Calculated properties

Calculations on Cl at the Σ9 (114)[11̄0] symmetric tilt grain boundary in bcc W (interstitial site, solute coverage 1.17 atoms/nm²) with DFT-r2SCAN yield a nearest-neighbour Cl–W spacing (minimum) of 2.35 angstrom, a Q_Bader of solute Cl of -0.94 e and a solute-induced expansion normal to the boundary (relative to the clean boundary) of 0.11 angstrom.
Calculations on a C atom (in C2H9N2Si; bonded to 3 H and N; one of 2 alike) of the adsorbed product of the step O-SiH(NMe2)2* + NH3 → O-SiH(NH2)(NMe2)* + HNMe2 (earlier: SiH(NMe2)3 binds at O-H and loses NMe2 as HNMe2) on (101)-oriented α-cristobalite SiO₂ with a single-silanol surface concentration of 4.9 × 10¹⁴ cm⁻² (adsorption density 0.61 nm⁻²) with HSE06 ΔSCF on r2SCAN+rVV10 geometries (remark: its lab check passed, but had no case like this; the product may have lower forms) yield a C 1s core-level binding energy (CLBE, from the surface's pre-adsorption vacuum level, aligned to one measured peak) of 291.16 eV.
Calculations on the reaction AlH(CH3)2* → AlH(CH3)* + CH3* on Al/Sc-terminated Al3Sc(111) precovered with 2.5 (MeCp) per nm² (A = 2.03 nm²) with rev-vdW-DF2 (remark: this method missed its lab check on clean surfaces' barriers; the surface itself rearranges; may include a further rebuilding of the surface; the clean surface's cell may differ in width) yield a TS energy shift, covered minus clean surface, gas-referenced of 0.50 eV.
With PBE0-D3(BJ)/SMD//B3LYP-D4, we obtain for the cleavage of the Si–O bond in the Ti silicate model cluster SiF₃-OTi(OH)₃ by aqueous OH⁻ (3 additional explicit H₂O, etchant at 1 mol L⁻¹, associative reaction path) (remark: this method missed its lab check; the metal has fewer neighbors than in many solids, so may react far more easily than its film; the metal may hold too few waters; forms with a further bridge, which can be much lower, were left out) a Gibbs free energy of activation ΔG‡ at 25 °C for the greatest climb from the reactants or any previously reached minimum of 72.7 kJ/mol and a log₁₀(k_TST/s⁻¹) per bond (25 °C, [etchant] = 1 M) of 0.1.
With binary-encounter-Bethe (BEB) theory on G0W0 levels//ωB97X-D3(BJ), we obtain for gaseous IF6 (name: iodine hexafluoride) (remark: not checked against measurements) a 100 eV total electron ionisation (EI) cross-section of 10.6 Å², a 200 eV total electron ionisation (EI) cross-section of 9.84 Å², a 500 eV total electron ionisation (EI) cross-section of 6.56 Å² and a 1000 eV total electron ionisation (EI) cross-section of 4.19 Å².
With DD-RSH-CAM, we obtain for the molybdenum interstitial in monoclinic BiSbTe₃ (space group P2/m) (ordered alloy) (remark: an unsure finite-size correction; a lower state may be missing; spin-orbit coupling matters here, and is left out; less sure for a partly filled d or f shell; this method missed its lab check) an E(3+/2+) - E_VBM of 0.43 eV and an E_CBM - E(3+/2+) of 0.04 eV.
Calculations on the silicon nitride wet-etch step in which water, aided by H₃PO₄, cleaves the Si-N bond of the model cluster SiF₃-NHSi(OH)₃ in aqueous solution (3 additional explicit H₂O, etchant at 1 mol L⁻¹, associative reaction path) with ωB97M-V/SMD//B3LYP-D4 (remark: this method missed its lab check) yield an electronic energy of the sixth intermediate relative to the separated reactants (adduct) of -88.0 kJ/mol, an electronic energy of the seventh transition state relative to the separated reactants (Si-N breaks) of -73.5 kJ/mol and a ΔE_elec of the product complex vs. separated reactants of -122.2 kJ/mol.
With RPBE on rescaled r2SCAN geometries, we obtain for the complex of substitutional Cu_Ir with off-centre O_Ir in cubic iridium (Ir) (space group Fm3̄m) (supercell, N_sites = 108) (remark: not checked against measurements; may include binding to the vacancy beside O; only an order of magnitude, with no vibrational entropy) a log10 of the equilibrium association constant K = [XY]/([X][Y]) in dilute solution at 100 °C (pair and free-solute concentrations per host atom) of 3.3 and a log10 of the equilibrium association constant K = [XY]/([X][Y]) in dilute solution at 400 °C (pair and free-solute concentrations per host atom) of 2.2.
With optB88-vdW//rev-vdW-DF2, we obtain for the reaction cyclo[CH(SiCl2)CHCHCHCH]* → (Cp)* + SiCl2* on Si-terminated Mo5Si3(110) (remark: the same calculation in rev-vdW-DF2 missed its lab check) a barrier height from the adsorbed reactant to the transition state of 0.92 eV.
With r2SCAN-D4/SMD//B3LYP-D4 with 12 explicit outer waters, we obtain for the aqueous [Ni(NH₃)₄(H₂O)₂]³⁺/²⁺ couple (remark: the method's mean absolute error on like measurements is 0.30 V) an E°_red (vs. SHE) of 1.11 V.
With LAK on r2SCAN geometries, we obtain for a Zn atom (bonded to 4 O; to 3 O without the defect; 3.71 Å from the defect) at an O vacancy (charge 0; the missing O was bonded to 2 Ga and 1 Zn; nearest metals Ga at 1.6 Å, Zn at 1.8 Å, Ga at 2.3 Å, Ga at 2.5 Å and Zn at 3.4 Å) in a-GaZnO (Ga:Zn = 2:1) (remark: such values missed their lab check; a learned potential made the glass) a ⁶⁷Zn quadrupolar coupling constant C_Q of 30.8 MHz.
With RPBE on rescaled r2SCAN geometries, we obtain for Fᵢ diffusion in cubic vanadium carbide (VC) (space group Fm3̄m) (in its equilibrium configuration F kicks out a host C atom and occupies its site) (remark: not checked against measurements; run without spin, though r2SCAN would give the crystal moments; the small cell strains the saddle, raising its energy; a lower path may have been missed) an E_m (3D diffusion, without ZPE) of 3.49 eV and an activation energy for three-dimensional migration including r2SCAN zero-point energy of 3.51 eV.
With r2SCAN on HSE06 geometries, we obtain for the hydrogen interstitial adjacent to oxygen at the nitrogen position in hexagonal boron nitride (at the measured lattice, charge +1, spin 1/2, about Cs symmetry, nucleus: B with 3 N at 1.44 to 1.46 Å, 2.98 Å from the atom with the most spin, mean of 2 alike) (remark: in a test radical the isotropic part was over 25% off the all-electron value) an isotropic ¹¹B hyperfine coupling constant of -5.38 MHz and a ¹¹B anisotropic hyperfine constant b (A∥ = a + 2b) of 0.86 MHz.
Calculations on the aqueous cleavage of the Si-H bond of Si-H at a corner of a ten-atom cage cut from silicon and capped with H, as on a (111) face (a cluster model of silicon) by NH2O⁻ (3 additional explicit H₂O, etchant at 1 mol L⁻¹, associative reaction path) with r2SCAN-D4/SMD//B3LYP-D4 (remark: this method missed its lab check; the change with temperature is unreliable) yield a log₁₀(k_TST/s⁻¹) per bond (80 °C, [etchant] = 1 M) of -3.2.
Calculations on CH₃CH₂I* dissociation to CH₃CHI* and H* on the Mo(110) surface with 2.3 preadsorbed EtCp ligands per nm² (A = 1.75 nm²) with rev-vdW-DF2 (remark: this method missed its lab check on clean surfaces' barriers; the clean surface's value is doubtful; a reactant or product has no intact minimum; the clean surface's cell may differ in width; further bonds break past the saddle) yield a TS energy shift, covered minus clean surface, gas-referenced of 1.32 eV.
Calculations on a silicon vacancy close to the Si(111)/SiO₂ interface (4.7 Å into Si from interface 2, 4-fold Si-coordinated site) with DFT-r2SCAN (remark: one site in one model; shallow levels aren't counted) yield an equilibrium trap charge state with E_F at E_v of Si of 0.00 e and an equilibrium defect charge for the Fermi level at E_C of Si of -1 e.
With r2SCAN+rVV10, we obtain for Ta(NMe2)5 adsorbed on bare TiN(111), ending in Ti (coverage 0.68 per nm², intact) (remark: this method missed its lab check; the slab's magnetism is unchecked; the slab's magnetism is probably much exaggerated; at best metastable, as a reacted form is lower in r2SCAN+rVV10) an adsorbate binding energy E_b (more negative = stronger binding) of -1.17 eV.
Calculations on Zn-Hf co-doped h-BN-like AlN (16.7% Zn, 16.7% Hf of cation sites), constrained to be planar (wz (0001) in-plane lattice, ε_∥ = 0%, 1 SQS, Al₃₂Zn₈Hf₈N₄₈) with r2SCAN+rVV10 (remark: not checked against measurements) yield a total energy relative to the wurtzite-structure film of 316.3 meV per formula unit.
With r2SCAN+rVV10 on rescaled r2SCAN geometries, we obtain for one F atom captured by the C monovacancy in trigonal ditungsten carbide (W₂C) (space group P3̄1m) (minimum-energy C position, F coordination: 6 W + 1 C) (remark: not checked against measurements; includes the vacancy's move to another kind of site) a binding energy of interstitial fluorine to the vacancy excluding ZPE (positive for attraction) of 0.06 eV and a F–vacancy binding energy (relative to interstitial F, positive for attraction, with r2SCAN ZPE correction) of 0.05 eV.
With RPBE//rev-vdW-DF2, we obtain for the reaction Si3H8* → SiH3SiHSiH3* + H* on Si-terminated MnP-type RhSi(011) (axes b < a < c) precovered with 8.8 Cl per nm² (1.58 nm² cell) (remark: the barrier may be far too high, as the path may not begin at the reactant's lowest pose; the layer rearranges into a higher form than its reference, and a lower one may exist; the barrier may be too low, as DFT didn't follow the whole path; the reactant is unbound in this method, so this means little) a barrier height from the adsorbed reactant to the transition state of 1.13 eV.
With collision-limit rate theory on r2SCAN-D4//ωB97X-D3(BJ), we obtain for the metathesis reaction MoH(O)₂Cl + BH₃ → MoH₂(O)₂ + BH₂Cl in the gas phase (remark: not checked against measurements; no saddle was found, and the real rate may be far lower; the pair may be trapped as a complex) a log10 of an upper limit on the rate constant (cm³ molecule⁻¹ s⁻¹) at 100 °C in the high-pressure limit of -17.0, a log10 of an upper limit on the rate constant (cm³ molecule⁻¹ s⁻¹) at 200 °C in the high-pressure limit of -15.3, a log10 of an upper limit on the rate constant (cm³ molecule⁻¹ s⁻¹) at 300 °C in the high-pressure limit of -14.2 and a log10 of an upper limit on the rate constant (cm³ molecule⁻¹ s⁻¹) at 400 °C in the high-pressure limit of -13.4.
With collision-limit rate theory on r2SCAN-D4//ωB97X-D3(BJ), we obtain for the gas-phase protolysis Al(OH)Cl2 + H2O → Al(OH)2Cl + HCl (remark: the same calculation in ωB97M-V missed its lab check on rates; no saddle was found, and the real rate may be far lower) a log10 of an upper limit on the rate constant (cm³ molecule⁻¹ s⁻¹) at 100 °C in the high-pressure limit of -12.2, a log10 of an upper limit on the rate constant (cm³ molecule⁻¹ s⁻¹) at 200 °C in the high-pressure limit of -11.6, a log10 of an upper limit on the rate constant (cm³ molecule⁻¹ s⁻¹) at 300 °C in the high-pressure limit of -11.2 and a log10 of an upper limit on the rate constant (cm³ molecule⁻¹ s⁻¹) at 400 °C in the high-pressure limit of -10.9.
With r2SCAN+rVV10//rev-vdW-DF2, we obtain for NO on Al/Cu-terminated θ-CuAl₂(101) (remark: the same calculation in rev-vdW-DF2 missed its lab check on binding energies) a harmonic free energy of adsorption at 10 Pa and 200 °C of -1.82 eV, a harmonic free energy of adsorption at 10 Pa and 300 °C of -1.56 eV and a harmonic free energy of adsorption at 10 Pa and 400 °C of -1.30 eV.
With DD-RSH-CAM, we obtain for arsenic at the oxygen position in rhombohedral yttrium oxyfluoride (remark: a charge may not be stable; this method missed its lab check on levels) a zero-phonon line (ZPL) for hole capture at q = -1 of 4.55 eV, a relaxation energy for hole capture in charge state -1 of 0.98 eV, an average phonon energy for hole capture in charge state -1 of 53 meV, a Huang–Rhys factor (lower bound) for hole capture in the -1 charge state of 18.5, a classical energy barrier for hole capture by multiphonon emission at charge -1 of 3.25 eV and a vertical emission energy for radiative hole capture by the -1 state of 3.57 eV.
Calculations on an O vacancy with added 2 H (charge +2; 5.1 Å into the amorphous InGaZnO4 from the interface; nearest its centre are H at 1.3 Å, H at 1.4 Å and O at 1.8 Å) in a stack of amorphous HfO2 on amorphous InGaZnO4 with PBEsol on HSE06 geometries (remark: atoms' shifts narrowly missed their lab check; one small model of the interface; includes a wider rearrangement of the stack; the passivant doesn't stay bonded at the defect) yield an initial-state shift in the 3d binding energy of one indium atom caused by the defect centered 3.6 Å away of 0.81 eV, an initial-state contribution to the defect-induced O 1s binding-energy shift ΔE_B of an individual atom 3.7 Å from the defect center (algebraically lower of 2 distinct shifts at that distance) of 0.15 eV, an initial-state contribution to the defect-induced O 1s binding-energy shift ΔE_B of an individual atom 3.7 Å from the defect center (algebraically higher of 2 distinct shifts at that distance) of 0.29 eV, an initial-state shift in the 3d binding energy of one indium atom caused by the defect centered 3.9 Å away of 0.68 eV, an initial-state shift in the 2p binding energy of one zinc atom caused by the defect centered 4.0 Å away of 0.63 eV and an initial-state contribution to the defect-induced O 1s binding-energy shift ΔE_B of an individual atom 4.1 Å from the defect center (algebraically lower of 2 distinct shifts at that distance) of 0.58 eV.
With LAK on r2SCAN geometries, we obtain for a Zn atom (bonded to 5 O and 1 H; to 5 O without the defect; 2.07 Å from the defect) at an O vacancy holding one H (charge -1; as H on metal; the missing O was bonded to 1 In and 3 Zn; nearest metals Zn at 1.3 Å, In at 2.0 Å, Zn at 2.1 Å, Zn at 2.3 Å and Zn at 3.1 Å) in a-InZnO (In:Zn = 1:3) (remark: such values missed their lab check; a learned potential made the glass; it may ionize in a larger cell; metals trap two of the electrons, and in HSE06 such forms are almost never as stable as charge +1) a ⁶⁷Zn quadrupolar coupling constant C_Q of 16.0 MHz.
With CCSD(T) with a fixed core hole on r2SCAN+rVV10 geometries, we obtain for a C atom (bonded to H and 2 C; the higher in binding energy of 2 such) of gaseous pyridine (molecule in isolation) a C 1s core-level shift with respect to C bound to 4 H atoms in gaseous CH₄ of 0.22 eV.
With DFT-r2SCAN, we obtain for a Ga atom (with a share of the trapped electrons; neighbours O at 1.87, 1.88 and 1.91 Å; nearest metal In at 2.73 Å; 2.6 Å from the defect) at interstitial H (charge -1; as a hydroxyl; nearest metals Ga at 2.6 Å, In at 2.7 Å, In at 2.7 Å, Zn at 2.8 Å and Zn at 2.8 Å) in amorphous oxide with a metal composition of In:Ga:Zn = 3:1:2 (remark: such values missed their lab check; a learned potential made the glass; metals trap two of the electrons, and in HSE06 such forms are almost never as stable as charge +1; includes a lasting rearrangement of the glass) a C_Q (e²qQ/h) of ⁷¹Ga of 16.8 MHz and an EFG asymmetry parameter η of 0.28.
With r2SCAN with HSE06 band edges, we obtain for germanium at the zinc position in cubic ordered ZnSe₀.₂₅S₀.₇₅ (space group P4̄3m) (ordered alloy, under the most favorable growth conditions for the defect, Δμ_Ge = 0 eV and Δμ_Zn = -1.23 eV relative to the elemental phases) (remark: not checked against measurements) a defect formation energy at the valence band maximum (q = +2) of -1.36 eV, a defect formation energy at the valence band maximum (q = +1) of -0.06 eV, a defect formation energy at the valence band maximum (q = 0) of 1.37 eV, a defect formation energy at the valence band maximum (q = -1) of 4.58 eV, a defect formation energy at the valence band maximum (q = -2) of 7.93 eV and a formation energy (E_F = E_g/2) of 1.37 eV.
Calculations on gaseous Ni(OH)(dmamp) (name: (1-dimethylamino-2-methyl-2-propoxo)(hydroxo)nickel) with binary-encounter-Bethe (BEB) theory on Hartree-Fock orbitals with an ωB97M-V threshold (remark: not checked against measurements; its ionization threshold is unsure) yield a peak value of the total electron ionisation cross-section Q_ion of 22.2 Å² and an electron energy at the peak of the ionisation cross section of 89 eV.
Calculations on an extra Ge atom in hydrogenated amorphous silicon carbide (SiC:H) with 42% H (charge 0, mean over cells' lowest sites) with DFT-r2SCAN (remark: the glass is a bond-switching model) yield a total magnetisation of 0.0 μ_B.
With rev-vdW-DF2//r2SCAN+rVV10, we obtain for the etch step (*Si)2SiCl2 → the surface without it + SiCl2(g) (SiCl2 leaving; once the site has reacted with 1 Cl2) on Si(111) covered by 1 ML Cl (one per top Si atom) (cell area 1.15 nm²) (remark: not checked against measurements; an adsorbed atom starts beneath the surface; includes the strain of a crowded layer; other bonds change too) a ΔE_rxn (to adsorbed products) of 0.02 eV.